Calculated properties

## Ti4Nb4Rh (I4/mmm), Ta substituting for Nb, 1 in 12
PET-MAD-S 1.6 (machine-learned potential) results
substitution energy: 0.07 eV

## B27 TiSi, point defect Ag_Si, site fraction 1/16
r²SCAN+SOC results
density of states within about 0.4 eV of the Fermi level: 0.478 states/eV per atom